HSE06 hybrid DFT run on 4H-SiC (space group P63mc), Si on C's site next to interstitial O, in its lowest form at each charge (remark: its two charges lie on unlike sites or axes; it may have changed its form; not checked against measurements) finished: ε(0/-2) − E_VBM at +2% biaxial (001) strain = 2.760 eV